Calculated properties

At the r2SCAN meta-GGA level, the (110) surface of ZnHf5 [P4/mmm] (slab thickness = 6.7 Å) shows a N(E) within ~0.2 eV of EF of 1.317 states/eV per atom. At the HSE03 level, the (100) surface of SrRuIrGa2 [I-4m2] (12.7 Å film) shows a N(E) within ~0.2 eV of EF of 0.477 states/eV per atom. At the MGGAC level, the (100) surface of PdRuLaSi2 [I-4m2] (slab thickness = 6.2 Å) shows a N(E) within ~0.2 eV of EF of 0.666 states/eV per atom. At the DFT (PBEsol) level, the (100) surface of ZrCoGe [Pnma] (13.0 Å film) shows a N(E) within ~0.2 eV of EF of 0.768 states/eV per atom.